First-principles data

MnThSe3 (Cmcm, No. 63) (T = 300 K) was studied in r2SCAN, where its lattice thermal conductivity (a) equals 1.1 W/(m K), its lattice thermal conductivity (b) equals 0.78 W/(m K) and its lattice thermal conductivity (c) equals 1.5 W/(m K).

NbCoSn (F-43m) (at 600 K) was studied in r2SCAN, where its lattice thermal conductivity equals 11 W/(m K), its isotopically pure lattice thermal conductivity equals 11 W/(m K), its lattice thermal conductivity in 100 nm grains equals 8.1 W/(m K), its lattice thermal diffusivity equals 4.7 mm²/s, its isochoric heat capacity equals 2.34 MJ/(m³ K) and its heat capacity weighted anharmonic linewidth percent of frequency equals 1.2.

KDyS2 (R-3m) (at 300 K) was studied in r2SCAN+rVV10, where its lattice thermal conductivity (a) equals 6.3 W/(m K), its lattice thermal conductivity (b) equals 6.3 W/(m K) and its lattice thermal conductivity (c) equals 3.1 W/(m K).

Cu2BeSiTe4 (I-42m, No. 121) (T = 300 K) was studied in r2SCAN+rVV10, where its lattice thermal conductivity (a) equals 16 W/(m K), its lattice thermal conductivity (b) equals 16 W/(m K) and its lattice thermal conductivity (c) equals 12 W/(m K).